DFT results

InN (indium nitride) (space group F-43m) by r2SCAN → formation energy -0.08 eV/atom; vs observed: InN (wurtzite, P63mc): formation enthalpy = -21 kJ/mol (298 K)